amorphous GaZnO_x (Ga/Zn = 5/1), O atom (bonded to 2 Ga; 3.23 Å from the defect) at an O vacancy holding one H (charge +1; as H on metal; the missing O was bonded to 3 Ga; nearest metals Ga at 1.7 Å, Ga at 1.8 Å, Ga at 2.2 Å, Ga at 3.5 Å and Ga at 3.5 Å); r2SCAN (remark: such values missed their lab check; a learned potential made the glass); C_Q(¹⁷O): -5.28 MHz; asymmetry η_Q of the quadrupole coupling tensor: 0.86
bare W(110), HfCl4 adsorbed on a full inhibitor layer of bis(dimethylamino)dimethylsilane (bound by SiMe2(NMe2)2 → SiC4H12N* + C2H6N*; 1.3 per nm²), less one molecule per cell,, 1.48 nm² cell; optB88-vdW//r²SCAN+rVV10 (remark: not checked against measurements); molecular adsorption energy (negative if bound): -2.58 eV
wurtzite-phase Al₀.₆₇Sc₀.₃₃N (0001) layer between two grounded N-terminated NbN (111) contacts, 8 cation planes thick, ordered alloy with zigzag chains of the rarer cation, rock-salt NbN strained to fit the film, abrupt single-domain model; r²SCAN+rVV10 (remark: not checked against measurements); electrode ε_2 (lower principal value, matched to film, tensile +): 4.5 %; higher principal misfit strain in the electrode fitted to the film (+ tensile, − compressive): 5.0 %
P21/c Hf₀.₅Zr₀.₅O₂ with 12.5% of the cations replaced by La, charge-balanced by O vacancies at 3.12% site concentration, stress-free, one quasi-random Hf14Zr14La4O62 cell; PBEsol (remark: not checked against measurements); E − E_Pca2_1: -15.6 meV per formula unit
rutile germanium(IV) oxide in P4₂/mnm, tetragonal, v_Ge, charge -3, spin 1/2, about C1 symmetry, nucleus: O with 2 Ge at 1.77 to 1.78 Å, 2.79 Å from the atom with the most spin; PBEsol on HSE06 geometries (remark: the sign means little, as η is near 1); C_Q(¹⁷O): -6.17 MHz
(101̄0)-oriented AlN whose outermost Al atoms each carry one OH and whose outermost N atoms each carry one H, surface O atom (bonded to Al, and to Hf of the adsorbate; level with the adsorbate-free surface's top heavy atom) beside the adsorbed product of the step O-H* + HfCl4 → O-HfCl3* + HCl, coverage 1.08 per nm²; PBEsol ΔSCF on r²SCAN+rVV10 geometries (remark: its lab check passed, but had no case like this; the surface is metastable, as it has a lower form; the product may have lower forms); O 1s XPS binding energy referred to the vacuum level of the surface before adsorption and calibrated to a single measured peak: 535.50 eV
wz-AlN:Mg,Ti with 8.33% Mg and 8.33% Ti as percentages of all cation sites, (0001) film at +2% biaxial strain, one quasi-random Al40Mg4Ti4N48 cell, single domain; r2SCAN (remark: not checked against measurements); piezoelectric coefficient e33: 2.29 C/m2; piezoelectric coefficient e31: -0.46 C/m2; piezoelectric coefficient e15: -0.12 C/m2; substrate-clamped piezoelectric coefficient (e31,f): -1.46 C/m2
bare Si(001)-(2×1) surface, biaxial strain −1.5%, reaction SiH3CH3(g) → SiH2CH3* + H* (dissociative adsorption) at the two atoms of one dimer (bare Si and bare Si), 2.29 nm² cell; transition-state theory on RPBE//r²SCAN+rVV10 (remark: r2SCAN+rVV10 missed its lab check on barriers); log10 of the number of barrier crossings per second per free site from the gas at 1 Torr, 400 °C: -1.1; log10 of the number of barrier crossings per second per free site from the gas at 1 Torr, 600 °C: -0.4; log10 of the number of barrier crossings per second per free site from the gas at 1 Torr, 800 °C: 0.1; log10 of the number of barrier crossings per second per free site from the gas at 1 Torr, 1000 °C: 0.5
HF adsorbed on bare C54-TiSi2(001), coverage 0.64 per nm², intact; optB88-vdW (remark: the thin slab distorts; the surface is metastable, as it has a lower form); min. d(F–Ti), adsorbate F to surface Ti: 2.22 angstrom
electron-induced loss of a singly charged hydrogen cation from gas-phase CHI₃ leaving neutral CI₃ and 2 free electrons; CCSD(T)//ωB97X-D3(BJ); thermodynamic threshold energy at 0 K: 17.45 eV
free pair of neutral iron and silver atoms, lowest electronic state found, spin-unrestricted; scalar-relativistic ωB97M-V (remark: unlike r2SCAN's); number of unpaired electrons (n_α − n_β) at r = 1.8 Å: 3
gaseous MoO2(SiBr(OSiH3)2)Br; ωB97X-D3(BJ) (remark: a species has a lower, rearranged form); magnitude of the dipole moment: 1.41 D
an O vacancy in amorphous In-Ga oxide (In:Ga = 1:1), mean over sites; HSE06 (relaxed in HSE06) + transition-state theory with r²SCAN prefactors (remark: a learned potential made the glass; not checked against measurements); log10(rate/s⁻¹) at T = 100 °C, vacancy migration by the lowest-barrier single hop, charge +2: 3.2; log10(rate/s⁻¹) at T = 250 °C, vacancy migration by the lowest-barrier single hop, charge +2: 6.1; log10(rate/s⁻¹) at T = 400 °C, vacancy migration by the lowest-barrier single hop, charge +2: 7.7
gas-phase electron-impact dissociative ionization e + SiHF₂Br → SiF₂Br⁺ + H + 2e; r²SCAN-D4//ωB97X-D3(BJ) (remark: not checked against measurements); thermodynamic threshold energy at 0 K: 12.37 eV
monoclinic hafnium(IV) oxide in P2₁/c, monoclinic, C_O–Ta_Hf center, charge -1, at a 4-fold site of O, C1 symmetry; PBEsol at r²SCAN's lattice; length of the defect's C-Ta bond: 1.970 angstrom
amorphous InGaZnO₄ generated with a cooling rate of 3 K/ps, O atom (bonded to 2 In, 1 Ga and 1 Zn; 3.18 Å from the defect) at an O vacancy (charge 0; the missing O was bonded to 2 Ga and 1 Zn; nearest metals Zn at 1.4 Å, Ga at 1.6 Å, Ga at 2.6 Å, Ga at 3.2 Å and Zn at 3.5 Å); r2SCAN (remark: such values missed their lab check; a learned potential made the glass; the sign means little, as η is near 1); C_Q(¹⁷O): -3.04 MHz; asymmetry η_Q of the quadrupole coupling tensor: 0.96